Simulation summary

amorphous InGaZnO4 (a-InGaZnO4), O atom (bonded to 1 In and 2 Ga; 3.22 Å from the defect) at an O vacancy (charge 0; the missing O was bonded to 2 In and 1 Ga; nearest metals In at 1.9 Å, In at 1.9 Å, Ga at 3.0 Å, In at 3.1 Å and Ga at 3.5 Å) by LAK on r²SCAN geometries (remark: such values missed their lab check; a learned potential made the glass) => quadrupole coupling C_Q of ¹⁷O 5.26 MHz